bare (001) surface of monoclinic HfO2, F atom (in C5HF6O2; bonded to C; F-C 1.32 Å; one of 2 alike) of reacted hexafluoroacetylacetone (enol) (split into C5HF6O2 (on Hf and O) and H (on O)), coverage = 0.95/nm2 by r2SCAN on r2SCAN+rVV10 geometries (remark: the surface is metastable, as it has a lower form; other products may be lower) -> Bader charge of F (ground state) -0.67 e, Bader charge of F (with the core hole, counting its charge) 0.06 e, adsorbate's gain of Bader electrons with the core hole (which overstates the charge transfer) 0.18, range of the initial-state F 1s shifts over the like atoms (highest less lowest) 0.10 eV
bare Si0.5Ge0.5(100) slab with surface dimers buckled in a p(2 × 2) pattern, F atom (bonded to Si of the surface; F-surface Si 1.61 Å) of reacted XeF2 (split into Xe (with no bond to the surface) and 2 × F (on Si)), coverage = 0.82/nm2 by r2SCAN on r2SCAN+rVV10 geometries (remark: one random arrangement of the alloy; other products may be lower) -> Bader charge of F (ground state) -0.86 e, Bader charge of F (with the core hole, counting its charge) -0.06 e, adsorbate's gain of Bader electrons with the core hole (which overstates the charge transfer) 0.17